At the SevenNet-l3i5 (machine-learned potential) level, ZnGeO3 (zinc metagermanate) (space group R32, rhombohedral) shows a V/N of 10.2 Å3/atom.

At the PBEsol level, GeSiCSn (space group Pmm2, orthorhombic) shows a mean density of states in a window of roughly ±0.2 eV centred on EF of 0.169 states/eV per atom.